Simulation summary

| Formula | Symmetry | Functional | Formation energy per atom [eV atom⁻¹] |
|---|---|---|---|
| LaCuAuGe2 | I-4m2 | r2SCAN | -0.62 |